First-principles data

When C substituting for one Ti atom 2.8 Å beneath the Si/Ti-terminated (131) surface of C54 TiSi<sub>2</sub> (a < b < c setting, C relaxes off-site) is calculated with rev-vdW-DF2 (remark: this method missed its lab check on pure metals; metastable, as a structure with a displaced host atom lies over 1 eV lower), the energy cost of replacing one titanium atom by carbon, relative to gaseous CH<sub>4</sub> less 2 H<sub>2</sub> and to solid titanium is 5.92 eV and the segregation energy relative to the equivalent site 4.6 Å below the surface (negative if this site is favored) is -0.25 eV.
We ran r2SCAN+rVV10 on rescaled rev-vdW-DF2 geometries on Ni/Si-terminated NiSi(111) with one Si atom in the outermost plane replaced by B (unit cell with b < a < c) (remark: the same calculation in rev-vdW-DF2 missed its lab check on pure metals) and found that its ΔE for host + BH<sub>3</sub>(g) → host with B in place of one Si + 3/2 H<sub>2</sub>(g) + Si(s) is -0.22 eV and its segregation energy relative to the equivalent site 4.9 Å below the surface (negative if this site is favored) is -0.56 eV.
We ran r2SCAN+rVV10 on rescaled rev-vdW-DF2 geometries on tantalum incorporated substitutionally at one site in the highest atomic plane of the stepped molybdenum (321) surface (remark: the same calculation in rev-vdW-DF2 missed its lab check on pure metals) and found that its Ta_Mo defect formation energy with chemical potentials from solid Ta and solid Mo is -0.33 eV and its segregation energy relative to the equivalent site 4.0 Å below the surface (negative if this site is favored) is 0.21 eV.
When one phosphorus atom incorporated on the tantalum sublattice of TaSi<sub>2</sub> at 4.2 Å below the silicon-terminated (10-12) face (structural relaxation displaces phosphorus from the site) is calculated with rev-vdW-DF2 (remark: this method missed its lab check on pure metals; metastable, as a structure with a displaced host atom lies lower), the ΔE for host + PH<sub>3</sub>(g) → host with P in place of one Ta + 3/2 H<sub>2</sub>(g) + Ta(s) is 3.45 eV.
When P_Si in MoSi<sub>2</sub>(112) (tetragonal phase, Si termination, depth 0.5 Å) is calculated with rev-vdW-DF2 (remark: this method missed its lab check on pure metals), the ΔE for host + PH<sub>3</sub>(g) → host with P in place of one Si + 3/2 H<sub>2</sub>(g) + Si(s) is -0.75 eV and the segregation energy relative to the equivalent site 4.4 Å below the surface (negative if this site is favored) is -0.43 eV.